Calculated properties

Within r2SCAN, HfZr5Si2O16 (I-4m2) is found to have an energy of mixing ΔE_mix (reference states: Zr3SiO8 and Hf3SiO8, both in space group P-43m) of 0.451 meV/atom.